IrSbS (space group No. 29), (100) surface plane, 12.1 Å thick film by HSE => conduction band minimum below the vacuum level 4.49 eV
RhAsTe (space group No. 198), (001) surface plane, 6.2 Å thick film by LDA => conduction band minimum below the vacuum level 4.76 eV
InSbS₃ (space group No. 12), nanosheet, 1-layer by HISS => conduction band minimum below the vacuum level 4.34 eV
ZrICl (space group C2/m), sheet, 2 layers by rVV10 => conduction band minimum below the vacuum level 3.66 eV
Pb₂CdSTe₂ (space group No. 164), (11-20) surface plane, 10.8 Å thick film by HSE => conduction band minimum below the vacuum level 3.59 eV
AgGeSiP₃ (space group No. 8), (010) surface plane, 3.8 Å thick film by HSE => conduction band minimum below the vacuum level 4.21 eV
CsK₂At₃ (space group No. 164), (10-10) surface plane, 9.0 Å thick film by HSE => conduction band minimum below the vacuum level 1.99 eV
GeSi₃ (space group No. 115), (100) surface plane, H-terminated 5.8 Å slab by HSEsol => conduction band minimum below the vacuum level 3.06 eV